Calculated properties

LDA (VWN) run on LaBi3 (Pm-3m), (111) surface, 8.7 Å film finished: density of states within about 0.2 eV of the Fermi level = 0.566 states/eV per atom
PBE run on (001)-oriented Co2SbAsS2 surface (P21), slab thickness = 11.5 Å finished: theoretical band gap = 0.2 eV
optB88-vdW run on (110)-oriented WMo2 surface (I4/mmm), slab thickness = 8.9 Å finished: density of states within about 0.2 eV of the Fermi level = 0.876 states/eV per atom
AM05 run on TiSTe, neutral Te on the Ti site (Te_Ti) in a sheet, 36-atom simulation cell, biaxially strained in-plane by +3% (remark: doubtful) finished: ionization potential = 4.8 eV
PBE run on Na3LiH4 (Pm-3m) (remark: doubtful: it includes the strain energy of another functional's geometry) finished: energy of mixing from LiH and NaH in the Fm-3m structure = 43.44 meV/atom
PBEsol run on (11-20)-oriented ZrSiC2 surface (P63mc), slab thickness = 4.9 Å finished: distance between the film's outermost nuclei = 3.528 Å
PBE run on Li2CuS2 (Pmm2), neutral S self-interstitial (S_i), simulation box of 30 atoms finished: largest shift of a host atom = 1.084 Å
PBEsol run on InGa3P2As2 (Fmm2) finished: energy of mixing from In2PAs and Ga2PAs in the P-4m2 structure = 8.709 meV/atom
HSE06+D3(BJ) run on CdI2-type MgI2, freestanding sheet, 3L finished: electron affinity = 2.5 eV
PBE run on Y4AlGaN6 (R3) (remark: doubtful: it includes the strain energy of another functional's geometry) finished: energy of mixing from Y2AlN3 and Y2GaN3 in the R3 structure = 4.052 meV/atom
PBE+D3(BJ) run on In2PBr (Pmn21), freestanding sheet, number of layers: 1 finished: theoretical band gap = 0.3 eV
rigid-ion Morse (force field) run on TiSi2O6 (C2) finished: highest zone-centre vibration of the computed cell = 1034 cm⁻¹, energy of mixing from SiO2 and TiO2 in the P3121 structure = 15.05 meV/atom